First-principles data

LAK on r2SCAN geometries run on InGaZnO₄ in a low-density amorphous state at 5.53 g/cm³, Ga atom (bonded to 4 O; 3.95 Å from the defect) at an O vacancy (charge +2; the missing O was bonded to 1 Ga and 3 Zn; nearest metals Ga at 2.3 Å, Zn at 2.6 Å, Zn at 3.1 Å, Zn at 3.5 Å and Ga at 3.6 Å) (remark: such values missed their lab check; a learned potential made the glass) finished: ⁷¹Ga NMR quadrupolar coupling parameter C_Q = 26.5 MHz